Computed values

[r2SCAN+rVV10 with HSE06 band edges] LaN(100) [Fm-3m] with a CdS(100) [F-43m] overlayer: valence band lineup (film measured from the substrate) = -1.26 eV, conduction band lineup (film measured from the substrate) = 0.20 eV
[r2SCAN+rVV10 with HSE06 band edges] SiO2(101) [P4_12_12] with a MoS2(0001) [R3m] overlayer: valence band lineup (film measured from the substrate) = 3.72 eV, conduction band lineup (film measured from the substrate) = -2.42 eV
[r2SCAN+rVV10 with HSE06 band edges] BiVO4(110) [C2/c] with a MgCN2(01-12) [R-3m] overlayer: valence band lineup (film measured from the substrate) = 0.86 eV, conduction band lineup (film measured from the substrate) = 2.74 eV
[r2SCAN+rVV10 with HSE06 band edges] SiC2N4(111) [Pn-3m] with a SrCaGe(001) [Pnma] overlayer: valence band lineup (film measured from the substrate) = 4.12 eV, conduction band lineup (film measured from the substrate) = -0.59 eV
[r2SCAN+rVV10 with HSE06 band edges] P63/mmc InSe(0001) on Cmcm Ta3N5(001): valence band lineup (film measured from the substrate) = -0.67 eV, conduction band lineup (film measured from the substrate) = -1.79 eV
[r2SCAN+rVV10 with HSE06 band edges] F-43m CdTe(110) on F-43m SiGe(110): valence band lineup (film measured from the substrate) = -0.87 eV, conduction band lineup (film measured from the substrate) = -0.59 eV
[r2SCAN+rVV10] F-43m InSb(110) on F-43m CdTe(110): valence band lineup (film measured from the substrate) = 0.65 eV [lab value: the interface of InSb with CdTe: valence band offset 0.87 eV (in size, (100) face, room temperature deposit, not ordered, abrupt interface, soft X-ray photoemission)]
[r2SCAN+rVV10 with dielectric-dependent hybrid r2SCAN band edges] InAs(110) [F-43m] with a CuAlTe2(110) [I-42d] overlayer, fit 3 (remark: this method missed its lab check): valence band lineup (film measured from the substrate) = -0.06 eV, conduction band lineup (film measured from the substrate) = 1.89 eV
[r2SCAN+rVV10 with HSE06 band edges] SiO2(110) [I-42d] with a RbDyO2(10-14) [R-3m] overlayer (remark: 4f levels left out): valence band lineup (film measured from the substrate) = 3.56 eV, conduction band lineup (film measured from the substrate) = 0.77 eV
[r2SCAN+rVV10 with HSE06 band edges] P-4m2 InGaSb2(112) [zincblende (110)] on I-42d AgInTe2(110), fit 2 (remark: not checked against measurements): valence band lineup (film measured from the substrate) = 0.52 eV, conduction band lineup (film measured from the substrate) = -0.16 eV
[r2SCAN+rVV10 with HSE06 band edges] MgSiAs2(001) [I-42d] with a Ge(100) [Fd-3m] overlayer, fit 2 (remark: this method missed its lab check): valence band lineup (film measured from the substrate) = 1.52 eV, conduction band lineup (film measured from the substrate) = 0.44 eV
[r2SCAN+rVV10 with HSE06 band edges] BaCu2O2(001) [I4_1/amd] with a Cu2CdGeSe4(001) [I-42m] overlayer: valence band lineup (film measured from the substrate) = 0.34 eV, conduction band lineup (film measured from the substrate) = -1.42 eV
[r2SCAN+rVV10 with HSE06 band edges] KHgF3(100) [Pm-3m] with a SrMg2N2(0001) [P-3m1] overlayer: valence band lineup (film measured from the substrate) = 1.42 eV, conduction band lineup (film measured from the substrate) = 2.20 eV
[r2SCAN+rVV10 with HSE06 band edges] GaN(10-10) [P6_3mc] with a 4H SiC(10-10) overlayer: valence band lineup (film measured from the substrate) = 0.47 eV, conduction band lineup (film measured from the substrate) = 0.41 eV
[hybrid DFT (HSE06)] F-43m InAs(110) on I-42d AgGaTe2(110) (remark: not checked against measurements): valence band lineup (film measured from the substrate) = -0.10 eV, conduction band lineup (film measured from the substrate) = -0.88 eV
[r2SCAN+rVV10 with HSE06 band edges] GeTe(100) [Fm-3m] with a GaN(110) [F-43m] overlayer: valence band lineup (film measured from the substrate) = -2.37 eV, conduction band lineup (film measured from the substrate) = 0.35 eV